| Crystal | System | Functional | Remark | QCC C_Q for Zn-67 [MHz] |
|---|---|---|---|---|
| amorphous InGaZnO₄ | Zn atom (bonded to 5 O; to 4 O without the defect; 3.83 Å from the defect) at an O vacancy holding two H (charge 0; as two H on metals; the missing O was bonded to 3 In and 1 Zn; nearest metals In at 2.1 Å, In at 2.3 Å, Zn at 2.3 Å, In at 2.4 Å and Zn at 2.9 Å) | HSE06 on r²SCAN geometries | such values missed their lab check; a learned potential made the glass; includes a lasting rearrangement of the glass | -23.9 |